DFT results

α-cristobalite SiO$_2$(101) surface with 4.9 single silanol groups per nm², band of the symmetric O-C stretch of CH bonded to two O (one mode per cell) at the reacting site after the step O-Ru(C5H5)* + HCOOH → O-Ru(O2CH)* + CpH (earlier: RuCp2 binds at O-H and loses Cp as CpH), A$_{cell}$ = 1.6 nm² by rev-vdW-DF2 (remark: not checked against measurements; the product may have lower forms) -> IR intensity per cell with the field normal to the surface 9.4 km/mol
otherwise H-passivated Si(001)-(2×1) surface, band of the bend of GeH bonded to Ge and two Si (2 modes per cell) at the reacting site after the step SiH4(g) → SiH3* + H* (at the two atoms of one dimer (bare Ge and bare Ge)), A$_{cell}$ = 2.4 nm² by r2SCAN+rVV10 (remark: not checked against measurements; the product may have lower forms) -> IR intensity per cell with the field normal to the surface 0.5 km/mol